* Ti at Hf's lattice site in an m-HfO<sub>2</sub>(010) stack between Mo(110) electrodes, 2.6 Å from the electrode's outer plane at interface 1, at a site bonded to 1 Mo + 5 O, 9.4×10¹³ per cm²: PBEsol (remark: one site in one model; not checked against measurements) E<sub>f</sub> at the electrode's Fermi level vs. hcp Ti and hcp Hf 0.82 eV
* H-for-O substitution in a monoclinic HfO<sub>2</sub>(010) stack with TiN(001) electrodes on both sides and 7.5 extra O per nm², 10.0 Å from the electrode's outer plane at interface 1, in the monoclinic HfO2, at a site bonded to 3 Hf, 9.4×10¹³ per cm²: LAK (remark: one site in one model; not checked against measurements) E<sub>f</sub>(E<sub>F</sub>,electrode) relative to molecular H<sub>2</sub> and molecular O<sub>2</sub> 4.71 eV
* Si_Ti in an amorphous HfO<sub>2</sub>/amorphous SiO<sub>2</sub> stack between TiN(001) electrodes with 1.7 excess O per nm², in the electrode's outer plane at interface 1 (with the amorphous HfO2), at a site bonded to 5 N + 1 O, 8.6×10¹³ per cm²: r²SCAN (remark: one site in one model; not checked against measurements) ΔE<sub>f</sub> at E<sub>F</sub> = E<sub>F</sub>(electrode), w.r.t. Si and hcp-Ti 3.62 eV
* oxygen vacancy in an O-rich W(110)/a-Al<sub>2</sub>O<sub>3</sub>/W(110) stack (6.2 additional O per nm²), 5.7 Å from the electrode's outer plane at interface 2, in the amorphous Al2O3, at a site bonded to 3 Al, 8.8×10¹³ per cm²: r²SCAN (remark: one site in one model; not checked against measurements) formation energy at the Fermi energy of the electrode, using the O<sub>2</sub> molecule as the chemical potential reference 6.87 eV, energy cost of moving oxygen from this site to an interstitial site deep in the electrode (negative when favourable) 7.25 eV, ΔE for O transfer from this site to the nearest interface (negative = exothermic) 2.78 eV